First-principles data

[r2SCAN-D4/SMD//B3LYP-D4 with no outer waters and a literature proton hydration energy] aqueous deprotonation reaction [Pt(HSO4)(H2O)3]⁺ → [Pt(SO4)(H2O)3] + H⁺, ligand, in any protonation state: sulfate (remark: the same calculation in ωB97M-V/SMD missed its lab check; the method's mean absolute error on like measurements is 4.0 log units): dissociation constant (pKa, 25 °C) = -7.4
[ωB97M-V/SMD//B3LYP-D4 with no outer waters and a literature proton hydration energy] the aqueous equilibrium [Co(C4H5O6)(H2O)4]²⁺ ⇌ [Co(C4H4O6)(H2O)4]⁺ + H⁺, ligand, in any protonation state: L-tartrate (remark: this method missed its lab check; the method's mean absolute error on like measurements is 4.1 log units): dissociation constant (pKa, 25 °C) = -9.2, Δ_rG⦵(25 °C) = -52.7 kJ mol⁻¹